DFT results

Crystal, Symmetry, Functional, Largest principal refractive index, Average transverse effective charge of bismuth [e]
Bi4GeTe7, P-3m1, derived from perturbation theory for the dielectric response (r2SCAN), 5.54, 6.22